Calculated properties

[r²SCAN+U] MnF3 [P21/c]: electron effective mass along the b axis = 1.4 m_0, electron mass 3° off the [101̄] direction = 4.2 m_0, conduction-band effective mass 23° off the bc-plane normal = 4.6 m_0
[DFT-r2SCAN] CaYIrPd [F-43m] (remark: metallic, and in good metals electrons carry most of the heat): Pugh's ratio B/G = 2.73, longitudinal speed of sound = 4.09 km s⁻¹, shear sound velocity = 2.03 km s⁻¹, mean sound velocity v_m = 2.28 km s⁻¹, Θ_D = 249 K, minimum lattice contribution to the thermal conductivity = 0.61 W/(m·K)
[DFT-r2SCAN] BiLi₆Sb [R3̄m, No. 166]: mean Li Bader volume = 4.0 Å³, mean Bi Bader volume = 61.1 Å³, mean Sb Bader volume = 60.0 Å³
[DFT-r2SCAN] GaY₈As₃Se₄ [R3̄m, No. 166]: modulus of elasticity in shear = 50.5 GPa, E = 124 GPa, ν = 0.23, density = 5.57 g/cc, inverse volume compressibility = 75.9 GPa, universal anisotropic index = 0.58
[DFT-r2SCAN] ScYAs₂ [P4/mmm, No. 123]: formation energy from the elements = -1.66 eV/atom
[r²SCAN+rVV10] RbCs₃F [P2₁/c, No. 14]: mean Bader charge on cesium atoms = 0.53 e, mean Bader charge on rubidium atoms = -0.68 e, mean Bader charge on fluorine atoms = -0.90 e
[r²SCAN+U+rVV10] Tl₂FeC₂O₆ [C2/m, No. 12]: Fe-projected spin moment magnitude from a calculation with spin-orbit coupling = 3.49 Bohr magnetons
[r²SCAN+U] vanadium(IV) carbonate [C2/c, No. 15]: effective mass of holes in the b direction = 1.8 m_0, m_h* (∥ a) = 2.4 m_0, hole effective mass perpendicular to the ab plane = 28 m_0